DFT results

When Te at the Σ5 (310)[001] symmetric tilt grain boundary in fcc Cu (one solute atom per 0.81 nm²) is calculated with r²SCAN (remark: not checked against measurements), the FS segregation energy with the solute in its most stable site on either fracture surface, substitutional site in bulk Cu as zero (negative = bound) is -3.45 eV.